Calculated properties

Crystal; Space group; Case; Theory; Result
monoclinic niobium tetrachloride (NbCl4); No. 12; absolute temperature 300 K; r2SCAN+rVV10; "median speed (heat carriers along the worst direction) 1.3 km/s; median lifetime (heat carriers along the worst direction) 7.8 ps"
tetragonal P3RbZn4; No. 123; -; r2SCAN; "energy above hull 0.0 meV/atom; cohesive energy 2.51 eV/atom; density 4.43 g/cm³"
monoclinic barium titanium oxide (BaTiO3); No. 15; -; r2SCAN; "vibrational free energy (50 K) 60 meV/atom; vibrational free energy (100 K) 57 meV/atom; vibrational free energy (200 K) 45 meV/atom; vibrational free energy (298 K) 25 meV/atom; vibrational free energy (600 K) -74 meV/atom; vibrational free energy (1000 K) -261 meV/atom"
hexagonal GaHf5Sb3; No. 193; -; r2SCAN; "rms displacement at 298 K (Hf, c) 0.067 Å; rms displacement at 298 K (Hf, perpendicular to c) 0.071 Å; rms displacement at 298 K (Ga, c) 0.077 Å; rms displacement at 298 K (Ga, perpendicular to c) 0.068 Å; rms displacement at 298 K (Sb, c) 0.071 Å; rms displacement at 298 K (Sb, perpendicular to c) 0.068 Å"